Simulation summary

GaAgAu2 [Pmma] by GGA-PBEsol → atomic volume 17 Å3/atom